First-principles data

## Pt5GaAs [P4/mmm], neutral H interstitial, 28-atom cell, from the pure elements
PET-OMat-S (machine-learned potential) results
E_form: 1.81 eV

## GaAl5As3Sb3 [Pm], neutral antimony vacancy (site 2 of 3), 24-atom supercell, elemental reference states
PET-OMat-S (machine-learned potential) results
E_form: 2.91 eV

## GaAl5As4Sb2 [P2], neutral antisite gallium on the arsenic sublattice (site 1 of 3), 24-atom supercell, elemental reference states
GGA-PBEsol results
remark: doubtful
E_form: 2.08 eV

## Mg3Y3PtCuZn [P3], neutral yttrium vacancy, 27-atom supercell, elemental reference states
PET-OMat-S (machine-learned potential) results
E_form: 2.48 eV

## ordered GeHf0.5Ti0.5O3 [R3m], neutral germanium vacancy (site 2 of 2), 40-atom supercell, elemental reference states
r²SCAN results
E_form: 1.56 eV

## ordered TaW2.5Mo0.5 [Pbam], neutral tantalum vacancy, 32-atom supercell, elemental reference states
HSE06 results
remark: doubtful: it includes the strain energy of another functional's geometry
E_form: 5.78 eV

## CuInHf2O6 [R3], neutral antisite indium on the hafnium sublattice (site 1 of 2), 40-atom supercell, elemental reference states
rVV10 results
E_form: 5.66 eV

## V8GaC4 [P-1], neutral vanadium vacancy (site 1 of 4), 26-atom supercell, elemental reference states
HSE06 results
remark: doubtful: it includes the strain energy of another functional's geometry
E_form: 4.04 eV